Calculated properties

formula	system	functional	remark	initial-state ΔBE(O 1s) vs. the O mean in the defect-free film [eV]	initial-state ΔBE(O 1s) vs. the same atom without the defect [eV]
Ga-Zn-O in the amorphous phase (Ga:Zn at. ratio 1:5)	O atom (bonded to 1 Ga and 2 Zn; to 1 Ga and 3 Zn without the defect; 2.87 Å from the defect) at an O vacancy (charge 0; the missing O was bonded to 1 Ga and 2 Zn; nearest metals Zn at 1.6 Å, Zn at 1.6 Å, Ga at 1.6 Å, Zn at 3.2 Å and Zn at 3.4 Å)	r2SCAN	not checked against measurements; a learned potential made the glass; with the core hole its sign may differ	0.30	0.05
amorphous InGaZnO4 (cooled at 270 K/ps)	O atom (bonded to 1 In, 2 Ga and 1 Zn; to 2 In and 1 Ga without the defect; 2.57 Å from the defect) at an O vacancy with one H 3.6 Å away (charge -1; as H on metal; the missing O was bonded to 2 In and 1 Ga; the metals nearest to the vacant site are Zn at 1.5 Å, In at 1.9 Å, Zn at 2.1 Å, Zn at 2.6 Å and Ga at 3.0 Å)	r2SCAN	not checked against measurements; a learned potential made the glass; metals trap two of the electrons, and in HSE06 such forms are almost never as stable as charge +1; includes a lasting rearrangement of the glass; without the cell's charged background, about 0.2 eV higher per unit of positive charge; with the core hole its sign may differ	0.29	-0.02
amorphous phase of In-Ga-Zn-O with 4:1:1 cation stoichiometry	O atom (bonded to 2 In and 1 Ga; 2.86 Å from the defect) at interstitial H (charge -1; as H on metal; nearest metals Zn at 1.6 Å, In at 1.9 Å, Ga at 2.8 Å, In at 2.9 Å and Ga at 3.0 Å)	r2SCAN	not checked against measurements; a learned potential made the glass; usually not the lowest form at this charge; includes a lasting rearrangement of the glass; without the cell's charged background, about 0.2 eV higher per unit of positive charge; with the core hole its sign may differ	-0.73	-0.17
amorphous In-Ga-Zn oxide (In:Ga:Zn = 3:2:1)	O atom (bonded to 3 In and 1 Ga; 2.51 Å from the defect) at interstitial H (charge -1; as a hydroxyl; nearest metals Ga at 2.3 Å, In at 2.3 Å, In at 2.6 Å, In at 2.9 Å and Ga at 2.9 Å)	r2SCAN	not checked against measurements; a learned potential made the glass; it may ionize in a larger cell; metals trap two of the electrons, and in HSE06 such forms are almost never as stable as charge +1; without the cell's charged background, about 0.2 eV higher per unit of positive charge; with the core hole its sign may differ	-0.12	-0.07
amorphous In-Ga-Zn oxide (In:Ga:Zn = 2:1:2)	O atom (bonded to 1 In and 2 Ga; 2.79 Å from the defect) at two interstitial H from a split H2 (charge 0; as one H on metal and a hydroxyl; the metals nearest to either H are In at 1.9 Å, Zn at 2.4 Å, Zn at 2.4 Å, Zn at 2.5 Å and Zn at 2.5 Å)	r2SCAN	not checked against measurements; a learned potential made the glass; with the core hole its sign may differ	0.03	-0.26
amorphous In-Zn oxide (In:Zn = 1:1)	O atom (bonded to 2 In and 2 Zn; 3.45 Å from the defect) at an O vacancy holding one H (charge +1; as H on metal; the missing O was bonded to 1 In and 3 Zn; nearest metals In at 1.8 Å, Zn at 2.1 Å, Zn at 2.3 Å, Zn at 3.1 Å and Zn at 3.3 Å)	r2SCAN	not checked against measurements; a learned potential made the glass; includes a lasting rearrangement of the glass; without the cell's charged background, about 0.2 eV higher per unit of positive charge; with the core hole its sign may differ	0.33	0.01
Ga-Zn-O in the amorphous phase (Ga:Zn at. ratio 2:1)	O atom (bonded to 1 Ga and 2 Zn; 3.15 Å from the defect) at an O vacancy (charge +2; the missing O was bonded to 2 Ga and 1 Zn; nearest metals Zn at 2.6 Å, Zn at 3.0 Å, Ga at 3.1 Å, Ga at 3.2 Å and Ga at 3.6 Å)	r2SCAN	not checked against measurements; a learned potential made the glass; without the cell's charged background, about 0.2 eV higher per unit of positive charge; with the core hole its sign may differ	-0.18	0.25
Ga-Zn-O in the amorphous phase (Ga:Zn at. ratio 1:1)	O atom (bonded to 2 Ga and 1 Zn; 3.37 Å from the defect) at interstitial H (charge +1; as a hydroxyl; nearest metals Zn at 2.3 Å, Ga at 2.6 Å, Ga at 2.6 Å, Zn at 2.6 Å and Zn at 2.7 Å)	r2SCAN	not checked against measurements; a learned potential made the glass; without the cell's charged background, about 0.2 eV higher per unit of positive charge; with the core hole its sign may differ	0.28	0.16
amorphous In-Ga oxide (In:Ga = 1:1)	O atom (bonded to 3 In; 3.19 Å from the defect) at an O vacancy holding one H (charge +1; as H on metal; the missing O was bonded to 3 In and 1 Ga; nearest metals In at 2.0 Å, In at 2.1 Å, Ga at 2.4 Å, In at 2.6 Å and In at 3.8 Å)	r2SCAN	not checked against measurements; a learned potential made the glass; without the cell's charged background, about 0.2 eV higher per unit of positive charge; with the core hole its sign may differ	0.11	-0.08
amorphous phase of In-Ga-Zn-O with 5:1:6 cation stoichiometry	O atom (bonded to 2 In and 2 Ga; 2.78 Å from the defect) at interstitial H (charge -1; as H on metal; nearest metals Zn at 1.6 Å, In at 2.6 Å, Zn at 2.7 Å, Ga at 3.1 Å and Zn at 3.1 Å)	r2SCAN	not checked against measurements; a learned potential made the glass; usually not the lowest form at this charge; includes a lasting rearrangement of the glass; without the cell's charged background, about 0.2 eV higher per unit of positive charge; with the core hole its sign may differ	0.71	-0.22
amorphous phase of In-Ga-Zn-O with 2:3:1 cation stoichiometry	O atom (bonded to 1 In and 2 Ga; 2.60 Å from the defect) at an O vacancy holding one H (charge +1; as H on metal; the missing O was bonded to 2 In and 2 Ga; nearest metals Ga at 1.9 Å, Ga at 2.2 Å, In at 2.4 Å, In at 2.4 Å and Zn at 3.5 Å)	r2SCAN	not checked against measurements; a learned potential made the glass; without the cell's charged background, about 0.2 eV higher per unit of positive charge; with the core hole its sign may differ	-0.28	0.24
In-Zn-O in the amorphous phase (In:Zn at. ratio 1:2)	O atom (bonded to 1 In and 3 Zn; 2.50 Å from the defect) at an O vacancy (charge 0; the missing O was bonded to 5 Zn; nearest metals Zn at 1.7 Å, Zn at 1.8 Å, Zn at 2.0 Å, Zn at 2.1 Å and Zn at 2.5 Å)	r2SCAN	not checked against measurements; a learned potential made the glass; it may ionize in a larger cell; with the core hole its sign may differ	0.05	0.24
amorphous phase of In-Ga-Zn-O with 2:1:1 cation stoichiometry	O atom (bonded to 1 In and 2 Ga; 2.86 Å from the defect) at an O vacancy holding one H (charge +1; as H on metal; the missing O was bonded to 3 In and 1 Zn; nearest metals In at 2.0 Å, Zn at 2.0 Å, In at 2.3 Å, In at 2.4 Å and Ga at 3.2 Å)	r2SCAN	not checked against measurements; a learned potential made the glass; without the cell's charged background, about 0.2 eV higher per unit of positive charge; with the core hole its sign may differ	0.24	0.06
Ga-Zn-O in the amorphous phase (Ga:Zn at. ratio 1:2)	O atom (bonded to 1 Ga and 3 Zn; 3.99 Å from the defect) at an O vacancy with one H 2.6 Å away (charge -1; as H on metal; the missing O was bonded to 4 Zn; the metals nearest to the vacant site are Zn at 1.5 Å, Zn at 1.6 Å, Zn at 1.8 Å, Zn at 2.1 Å and Zn at 3.5 Å)	r2SCAN	not checked against measurements; a learned potential made the glass; metals trap two of the electrons, and in HSE06 such forms are almost never as stable as charge +1; without the cell's charged background, about 0.2 eV higher per unit of positive charge; with the core hole its sign may differ	-0.40	0.13
In-Zn-O in the amorphous phase (In:Zn at. ratio 5:1)	O atom (bonded to 4 In; 3.08 Å from the defect) at an O vacancy holding two H (charge 0; as two H on metals; the missing O was bonded to 2 In and 1 Zn; nearest metals Zn at 2.0 Å, In at 2.2 Å, In at 2.5 Å, Zn at 2.7 Å and In at 3.5 Å)	r2SCAN	not checked against measurements; a learned potential made the glass; includes a lasting rearrangement of the glass; with the core hole its sign may differ	0.03	0.21
In-Ga-O in the amorphous phase (In:Ga at. ratio 3:1)	O atom (bonded to 3 In; 3.83 Å from the defect) at an O vacancy holding one H (charge +1; as H on metal; the missing O was bonded to 3 In and 1 Ga; nearest metals In at 2.0 Å, In at 2.1 Å, Ga at 2.1 Å, In at 2.7 Å and Ga at 3.7 Å)	r2SCAN	not checked against measurements; a learned potential made the glass; without the cell's charged background, about 0.2 eV higher per unit of positive charge; with the core hole its sign may differ	-0.49	0.01
In-Ga-O in the amorphous phase (In:Ga at. ratio 2:1)	O atom (bonded to 2 In and 2 Ga; 2.29 Å from the defect) at an O vacancy (charge +2; the missing O was bonded to 1 In and 2 Ga; nearest metals Ga at 2.1 Å, In at 2.2 Å, Ga at 2.6 Å, Ga at 2.8 Å and In at 3.6 Å)	r2SCAN	not checked against measurements; a learned potential made the glass; includes a lasting rearrangement of the glass; without the cell's charged background, about 0.2 eV higher per unit of positive charge; with the core hole its sign may differ	0.50	0.57
amorphous phase of In-Ga-Zn-O with 4:2:3 cation stoichiometry	O atom (bonded to 1 In and 2 Zn; to 2 In and 2 Zn without the defect; 2.71 Å from the defect) at an O vacancy with one H 3.5 Å away (charge -1; as H on metal; the missing O was bonded to 3 In and 1 Zn; the metals nearest to the vacant site are In at 1.9 Å, In at 2.2 Å, In at 2.2 Å, In at 2.4 Å and Zn at 2.9 Å)	r2SCAN	not checked against measurements; a learned potential made the glass; it may ionize in a larger cell; metals trap two of the electrons, and in HSE06 such forms are almost never as stable as charge +1; without the cell's charged background, about 0.2 eV higher per unit of positive charge; with the core hole its sign may differ	-0.84	-0.31
amorphous In-Ga-Zn oxide (In:Ga:Zn = 1:2:1)	O atom (bonded to 1 In, 1 Ga and 1 Zn; 3.58 Å from the defect) at interstitial H (charge -1; as a hydroxyl; nearest metals Zn at 2.3 Å, Ga at 2.6 Å, In at 2.7 Å, In at 2.7 Å and In at 2.8 Å)	r2SCAN	not checked against measurements; a learned potential made the glass; metals trap two of the electrons, and in HSE06 such forms are almost never as stable as charge +1; includes a lasting rearrangement of the glass; without the cell's charged background, about 0.2 eV higher per unit of positive charge; with the core hole its sign may differ	-0.26	0.01
amorphous phase of In-Ga-Zn-O with 5:1:3 cation stoichiometry	O atom (bonded to 2 In and 1 Ga; 2.68 Å from the defect) at interstitial H (charge -1; as a hydroxyl; nearest metals In at 2.5 Å, In at 2.6 Å, In at 2.6 Å, Ga at 2.7 Å and Zn at 3.0 Å)	r2SCAN	not checked against measurements; a learned potential made the glass; it may ionize in a larger cell; metals trap two of the electrons, and in HSE06 such forms are almost never as stable as charge +1; without the cell's charged background, about 0.2 eV higher per unit of positive charge; with the core hole its sign may differ	-0.25	-0.42
amorphous In-Zn oxide (In:Zn = 1:3)	O atom (bonded to 3 In and 1 Zn; to 2 In and 2 Zn without the defect; 3.19 Å from the defect) at an O vacancy holding one H (charge -1; as H on metal; the missing O was bonded to 3 In and 1 Zn; nearest metals In at 1.6 Å, In at 2.0 Å, Zn at 2.3 Å, In at 2.7 Å and In at 3.6 Å)	r2SCAN	not checked against measurements; a learned potential made the glass; it may ionize in a larger cell; metals trap two of the electrons, and in HSE06 such forms are almost never as stable as charge +1; without the cell's charged background, about 0.2 eV higher per unit of positive charge; with the core hole its sign may differ	-0.31	-0.27
In-Ga-O in the amorphous phase (In:Ga at. ratio 1:2)	O atom (bonded to 1 In and 2 Ga; 2.83 Å from the defect) at an O vacancy holding one H (charge +1; as H on metal; the missing O was bonded to 1 In and 3 Ga; nearest metals Ga at 1.9 Å, Ga at 1.9 Å, Ga at 2.4 Å, In at 2.7 Å and Ga at 3.2 Å)	r2SCAN	not checked against measurements; a learned potential made the glass; without the cell's charged background, about 0.2 eV higher per unit of positive charge; with the core hole its sign may differ	-0.17	0.05
amorphous phase of In-Ga-Zn-O with 1:3:6 cation stoichiometry	O atom (bonded to 1 Ga and 3 Zn; 3.36 Å from the defect) at an O vacancy (charge +2; the missing O was bonded to 4 Zn; nearest metals Zn at 2.4 Å, Zn at 2.8 Å, Zn at 3.0 Å, Zn at 3.1 Å and Ga at 3.6 Å)	r2SCAN	not checked against measurements; a learned potential made the glass; includes a lasting rearrangement of the glass; without the cell's charged background, about 0.2 eV higher per unit of positive charge; with the core hole its sign may differ	0.52	0.16
amorphous phase of In-Ga-Zn-O with 3:1:1 cation stoichiometry	O atom (neighbours In at 2.12 Å (which has 5 O), In at 2.16 Å (5 O), In at 2.20 Å (6 O), In at 2.24 Å (5 O); 2.73 Å from the defect) at an O vacancy holding one H (charge -1; as H on metal; the missing O was bonded to 4 In; nearest metals In at 2.1 Å, In at 2.1 Å, In at 2.5 Å, In at 2.6 Å and In at 2.8 Å)	r2SCAN	not checked against measurements; a learned potential made the glass; it may ionize in a larger cell; metals trap two of the electrons, and in HSE06 such forms are almost never as stable as charge +1; without the cell's charged background, about 0.2 eV higher per unit of positive charge; with the core hole its sign may differ	-0.34	-0.31
amorphous In-Ga-Zn oxide (In:Ga:Zn = 1:3:2)	O atom (bonded to 2 Ga and 1 Zn; 3.47 Å from the defect) at interstitial H (charge -1; as a hydroxyl; nearest metals Ga at 2.4 Å, Zn at 2.4 Å, In at 2.7 Å, Ga at 3.0 Å and Ga at 3.0 Å)	r2SCAN	not checked against measurements; a learned potential made the glass; metals trap two of the electrons, and in HSE06 such forms are almost never as stable as charge +1; without the cell's charged background, about 0.2 eV higher per unit of positive charge; with the core hole its sign may differ	-0.02	0.03
Ga-Zn-O in the amorphous phase (Ga:Zn at. ratio 5:1)	O atom (bonded to 3 Ga and 1 Zn; 3.98 Å from the defect) at an O vacancy holding two H (charge 0; as two H on metals; the missing O was bonded to 3 Ga; nearest metals Ga at 1.7 Å, Ga at 1.9 Å, Ga at 2.3 Å, Ga at 3.3 Å and Ga at 3.4 Å)	r2SCAN	not checked against measurements; a learned potential made the glass; with the core hole its sign may differ	0.02	-0.02
amorphous phase of In-Ga-Zn-O with 1:4:1 cation stoichiometry	O atom (bonded to 3 Ga; to 1 In and 2 Ga without the defect; 2.43 Å from the defect) at interstitial H (charge -1; as a hydroxyl; nearest metals Ga at 2.4 Å, Ga at 2.7 Å, In at 2.8 Å, In at 3.0 Å and Ga at 3.1 Å)	r2SCAN	not checked against measurements; a learned potential made the glass; metals trap two of the electrons, and in HSE06 such forms are almost never as stable as charge +1; without the cell's charged background, about 0.2 eV higher per unit of positive charge; with the core hole its sign may differ	-0.02	-0.56
Ga2O3 (amorphous)	O atom (neighbours Ga at 1.85 Å (which has 4 O), Ga at 1.85 Å (4 O), Ga at 1.94 Å (4 O); 2.19 Å from the defect) at an O vacancy holding one H (charge +1; as H on metal; the missing O was bonded to 3 Ga; nearest metals Ga at 1.8 Å, Ga at 2.2 Å, Ga at 2.3 Å, Ga at 3.1 Å and Ga at 3.6 Å)	r2SCAN	not checked against measurements; a learned potential made the glass; without the cell's charged background, about 0.2 eV higher per unit of positive charge; with the core hole its sign may differ	0.78	0.65
amorphous phase of In-Ga-Zn-O with 2:1:3 cation stoichiometry	O atom (bonded to 1 Ga and 2 Zn; 2.46 Å from the defect) at an O vacancy holding one H (charge -1; as H on metal; the missing O was bonded to 1 In, 1 Ga and 1 Zn; nearest metals Zn at 1.7 Å, Ga at 1.7 Å, In at 2.3 Å, In at 2.8 Å and Zn at 3.2 Å)	r2SCAN	not checked against measurements; a learned potential made the glass; it may ionize in a larger cell; metals trap two of the electrons, and in HSE06 such forms are almost never as stable as charge +1; without the cell's charged background, about 0.2 eV higher per unit of positive charge; with the core hole its sign may differ	-0.44	-0.33
amorphous phase of In-Ga-Zn-O with 1:1:2 cation stoichiometry	O atom (bonded to 1 In, 1 Ga and 2 Zn; to 1 In, 1 Ga and 1 Zn without the defect; 2.58 Å from the defect) at an O vacancy holding one H (charge -1; as H on metal; the missing O was bonded to 1 Ga and 2 Zn; nearest metals Zn at 1.6 Å, Ga at 1.7 Å, Zn at 2.1 Å, Zn at 3.2 Å and Ga at 3.3 Å)	r2SCAN	not checked against measurements; a learned potential made the glass; it may ionize in a larger cell; metals trap two of the electrons, and in HSE06 such forms are almost never as stable as charge +1; without the cell's charged background, about 0.2 eV higher per unit of positive charge; with the core hole its sign may differ	-0.50	-0.28